Calculated properties

YCrAl5 (P4/mmm, tetragonal)
functional: DFT-r2SCAN
R at λ = 450 nm: 52 %
R at λ = 550 nm: 51 %
R at λ = 633 nm: 52 %
R at λ = 650 nm: 53 %

AsI (C2/m, monoclinic)
functional: r²SCAN+rVV10
energy above the convex hull: 40 meV atom⁻¹
atomisation energy per atom: 2.35 eV atom⁻¹
crystal density: 5.16 g/cm^3
formation energy with SOC: -0.086 eV atom⁻¹

Sr2PdTiO6 (Fm-3m, cubic)
functional: DFT-r2SCAN
energy separation ΔE to the next valence band: 0.00 eV

TiWB2 (Pmc21, orthorhombic)
functional: DFT-r2SCAN
remark: metallic, and in good metals electrons carry most of the heat
bulk-to-shear modulus ratio: 1.24
compressional wave velocity: 7.72 km s⁻¹
speed of sound (transverse waves): 4.81 km s⁻¹
mean sound velocity vm: 5.30 km s⁻¹
Debye temperature TD: 727 K
minimum lattice contribution to the thermal conductivity: 2.0 W/(m·K)